Calculated properties

Pt3S2Se4 [P3m1, #156] (biaxial ε_∥ = +1%, (0001) plane) was studied in PBE+D3(BJ) (remark: doubtful), where its density of electronic states g(E) within roughly 0.2 eV on either side of the Fermi level equals 0.189 states/eV per atom.